Simulation summary

Task: estimate the HSE result for the (100) V5Al3 surface [I4/mmm] (film 7.3 angstroms in thickness) (remark: doubtful: it includes the strain energy of another functional's geometry).
Answer: E_surf 2.19 J m-2

Task: estimate the r²SCAN result for N_i (q = 0) in Ca2Ni3CuSi2 [P3m1] (cell size N_atoms = 32).
Answer: maximum atomic displacement in the host lattice 0.416 Å

Task: estimate the PBEsol+DMFT result for ScZr2NbC4 [Imma].
Answer: highest long-lived on-site d-electron moment in the paramagnetic (PM) phase 0.072 μB, maximum short-time (τ = 0) d-shell moment 1.645 μB and ratio of the quasiparticle effective mass to the band mass 1.009

Q: What does GGA-PBEsol give for the (311) surface of VPt3 [Pm-3m] (3.5 Å film)?
A: The DOS within ~0.2 eV of EF is 1.185 states/eV per atom, the spin polarisation near the Fermi level is 35.63 % and the maximum site-projected spin moment is 1.343 μB.

Task: estimate the PET-MAD-S 1.6+D3(BJ) (machine-learned potential) result for the (010) ordered Cd0.8Hg0.2S0.8Se0.2 surface [Cm] (film 6.2 angstroms in thickness).
Answer: E_surf 0.55 J m-2

Task: estimate the HSE12 result for Ca2VIr3 [P63/mmc].
Answer: DOS within ~0.4 eV of EF 0.436 states/eV per atom

Q: What does EAM (force field) give for the (11-20) Co2Ag2Cu surface [R3m] (film 5.3 angstroms in thickness)?
A: The E_surf is 1.39 J m-2.

Task: estimate the r²SCAN result for ordered PbS0.75Se0.25 [Cmmm].
Answer: cell length a 8.522 Å, length of lattice vector b 24.11 Å and c-axis length 4.260 Å

Q: What does DFT-LDA give for 1T-hafnium disulfide?
A: The CBM effective mass is 0.56 m_0.

Task: estimate the HSE result for a slab model of the (101) surface of SrNi2Ga2 (~12 Å thick, indexed on the ordered crystal's axes, outermost Ga replaced by In).
Answer: theoretical VBM–CBM gap 0.00 eV

Task: estimate the HSEsol result for the (010) monocalcium aluminate surface [P21/m] (film 5.7 angstroms in thickness).
Answer: E_vac − E_CBM 1.20 eV

Task: estimate the r²SCAN result for Nb substituting for Ta in TaPd5Al [P4/mmm] (1 in 4).
Answer: cell length a 3.985 Å, c-axis length 6.869 Å, average bond length at the dopant site (12 nearest neighbors) 2.785 Å and atomic volume change ΔΩ/Ω0 0.038 %